the gas-phase ion-pair formation e⁻ + AuMe3(PMe3) → AuMe2(PMe3)⁺ + CH3⁻ + e⁻ was studied in B2GP-PLYP-D3(BJ)//ωB97X-D3(BJ) (remark: not checked against measurements), where its 0 K thermochemical threshold energy equals 8.23 eV.